First-principles data

According to a mean-field microkinetic model on RPBE//rev-vdW-DF2 (worse than guessing on published processes), thermal (plasma-free) ALD of Ru on Ru(0001), RuOF₄ + CH₃OH chemistry (doses: 10 Pa for 2 s then 100 Pa for 10 s, with 5 s purges) (remark: this model missed its lab check; no growth of Ru, with solid RuO2 favoured; that may be false, as this functional puts deposition too far uphill) has a net Ru atom uptake per ALD cycle at 100 °C of 0.00 atoms/nm², a net Ru atom uptake per ALD cycle at 200 °C of 0.00 atoms/nm² and a net Ru atom uptake per ALD cycle at 300 °C of 0.00 atoms/nm².
At the a mean-field microkinetic model on r2SCAN+rVV10//rev-vdW-DF2 (worse than guessing on published processes) level, the Ru₃(CO)₁₂/Si₂H₆ thermal ALD process for RuSi on Ru/Si-terminated RuSi(110) (CsCl structure) (doses: 10 Pa for 2 s then 100 Pa for 10 s, with 5 s purges) (remark: this model missed its lab check; growth from the precursor alone may be false; the model has no sink for the precursor's carbon, so any that stays limits growth; unlimited, CVD-like growth from an endless supply of gas, off the film's composition, with solid C favoured) shows a net Ru atom uptake per ALD cycle at 200 °C of 110 atoms/nm², a net Si atom uptake per ALD cycle at 200 °C of 160 atoms/nm², a net Ru atom uptake per ALD cycle at 300 °C of 17000 atoms/nm², a net Si atom uptake per ALD cycle at 300 °C of 25000 atoms/nm², a net Ru atom uptake per ALD cycle at 400 °C of 220000 atoms/nm² and a net Si atom uptake per ALD cycle at 400 °C of 330000 atoms/nm².